{"compound": "InSc2Se", "space_group": "No. 166", "system": "Ge atom occupying an In lattice site, substitution level 1/7", "method": "HSE06", "N(E) within ~0.4 eV of EF [states/eV per atom]": 0.348}
{"compound": "LiH2N", "space_group": "C2/c", "system": "sheet, 1 layer", "method": "evGW0@r2SCAN", "remark": "doubtful", "computed Eg^dir [eV]": 6.667}
{"compound": "Zn4Se3Te", "space_group": "No. 25", "system": "neutral Te vacancy, supercell size: 32 atoms", "method": "SCAN+rVV10", "computed maximum gap around the Fermi energy [eV]": 1.778, "computed gap between the highest occupied and lowest unoccupied levels [eV]": 1.778}
{"compound": "Sn3Pd2Mg8", "space_group": "No. 65", "system": "neutral Mg vacancy (7-fold site), vs. pure elements, 26 atoms/cell", "method": "PET-OMat-S (machine-learned potential)", "formation energy [eV]": 1.09}
{"compound": "(101) Mo4Ta5 surface", "space_group": "No. 139", "system": "12.1 Å thin film", "method": "PBEsol", "N(E) within ~0.2 eV of EF [states/eV per atom]": 0.858}
{"compound": "Fe7Hf2", "space_group": "No. 12", "system": "neutral Fe vacancy (site 3 of 3), supercell size: 36 atoms, chemical potential limit: Hf-rich", "method": "PBEsol", "formation energy [eV]": 1.71}
{"compound": "Sc4Pt3Ag", "space_group": "R-3m", "system": "Ta substituting for Sc (8-fold site), 1 in 16", "method": "HSE06", "N(E) within ~0.4 eV of EF [states/eV per atom]": 0.500}
{"compound": "YLiB4H16", "space_group": "No. 111", "system": "neutral interstitial F, supercell size: 44 atoms", "method": "rev-vdW-DF2", "cell spin magnetic moment [μB]": 0.988, "max. atomic spin moment ms [μB]": 0.049}
{"compound": "Ni2Hf2Mg", "system": "(100)-oriented film, film thickness ~7 Å, plane indexed on the ordered lattice, Ti replacing the outermost Hf atoms", "method": "PBEsol", "magnetic moment per atom [μB/atom]": 0.06}
{"compound": "(110) Hg3Cs2Ge2S8 surface", "space_group": "No. 2", "system": "8.0 Å thin film", "method": "r²SCAN", "average nearest-neighbour interatomic distance [Å]": 2.418, "distance between the top and bottom atomic planes of the slab [Å]": 7.861, "shortest interatomic distance [Å]": 2.120}
{"compound": "Ag8Cu", "space_group": "P-31m", "method": "r²SCAN", "N(E) within ~0.2 eV of EF [states/eV per atom]": 0.233}
{"compound": "BaPdP", "space_group": "I41md", "system": "(100) surface, 10.9 Å film", "method": "r²SCAN", "N(E) within ~0.2 eV of EF [states/eV per atom]": 0.644}
{"compound": "AgYS2", "space_group": "No. 19", "method": "LDA", "computed maximum gap around the Fermi energy [eV]": 1.242, "computed gap between the highest occupied and lowest unoccupied levels [eV]": 1.242}
{"compound": "K2AgVS4", "space_group": "Fddd", "system": "(010) surface, 9.6 Å film", "method": "HISS", "computed Eg^dir [eV]": 2.021}
{"compound": "TiHf2Si2", "space_group": "No. 127", "system": "neutral Ti-on-Hf antisite, vs. pure elements, 30 atoms/cell", "method": "PET-OMat-S (machine-learned potential)", "formation energy [eV]": 0.24}
{"compound": "Zn5Au2Ir", "space_group": "No. 139", "method": "MACE-MPA-0 (machine-learned potential)", "remark": "without LO-TO splitting", "highest optical phonon frequency at Γ [cm-1]": 169}
{"compound": "Hf2PdSi2", "space_group": "C2/m", "system": "(100) surface, 17.9 Å film", "method": "PBEsol", "surface formation energy [J/m2]": 2.27}
{"compound": "Y2Ba2Ge2O", "space_group": "No. 139", "system": "P atom occupying an O lattice site, substitution level 1/5", "method": "r²SCAN", "substitution energy E_sub [eV]": 4.68}
{"compound": "AuTlBr4", "space_group": "C2/m", "method": "r²SCAN", "electron effective mass [m_e]": 0.64}
{"compound": "LaPd4Ge2", "space_group": "P42/mnm", "system": "(001) surface, 3.9 Å film", "method": "r²SCAN", "remark": "doubtful", "N(E) within ~0.2 eV of EF [states/eV per atom]": 0.878}
{"compound": "CoCr3Te8", "space_group": "No. 12", "system": "2D sheet, 1-layer", "method": "r2SCAN+rVV10", "average nearest-neighbour interatomic distance [Å]": 2.632, "vertical height h between the lowest and highest atoms [Å]": 3.386, "lattice parameter along the a axis [Å]": 7.286}
{"compound": "Sn2Ir2Ca", "space_group": "No. 67", "system": "Sr atom occupying a Ca lattice site, substitution level 1/6", "method": "PBEsol", "N(E) within ~0.4 eV of EF [states/eV per atom]": 0.475}
{"compound": "In4ClI3", "space_group": "No. 65", "system": "neutral Cl vacancy, vs. pure elements, 32 atoms/cell", "method": "r²SCAN", "remark": "doubtful: the cell's symmetry or starting geometry may have kept it from a lower structure", "formation energy [eV]": 3.13}
{"compound": "AlMg2Ca3", "system": "(110)-oriented film, ~11 Å thick", "method": "r²SCAN", "N(E) within ~0.2 eV of EF [states/eV per atom]": 0.778}
{"compound": "(11-20) AlNiPdHf surface", "space_group": "No. 187", "system": "10.4 Å thin film", "method": "PBEsol", "computed bandgap energy [eV]": 0.00}
{"compound": "ZnNi3O7", "space_group": "No. 148", "system": "N atom occupying an O lattice site (next to 3 Ni), substitution level 1/28", "method": "r²SCAN", "substitution energy E_sub [eV]": 3.59}
{"compound": "Al4RuTaTi2", "space_group": "No. 25", "system": "neutral Al vacancy (site 2 of 4), supercell size: 32 atoms", "method": "r2SCAN+SOC", "N(E) within ~0.4 eV of EF [states/eV per atom]": 0.698}
{"compound": "AlInO3", "space_group": "No. 146", "system": "Si atom occupying an Al lattice site (site 2 of 2), substitution level 1/8", "method": "PET-OMat-S (machine-learned potential)", "substitution energy E_sub [eV]": 1.59}
{"compound": "AgCo2Sb4", "space_group": "No. 12", "method": "HSE06", "N(E) within ~0.4 eV of EF [states/eV per atom]": 0.318}
{"compound": "(100) Sn3O4 surface", "space_group": "No. 55", "system": "10.9 Å thin film", "method": "r²SCAN", "remark": "doubtful: it includes the strain energy of another functional's geometry", "surface formation energy [J/m2]": 0.32}
{"compound": "Ag3NbS4", "space_group": "P-43m", "system": "Cd substituting for Ag, 1 in 12", "method": "TASK", "cell spin magnetic moment [μB]": 1, "max. atomic spin moment ms [μB]": 0.369}
{"compound": "Zr3TiS8", "space_group": "R-3m", "system": "sheet, 2 layers", "method": "rVV10", "IP [eV]": 6.44}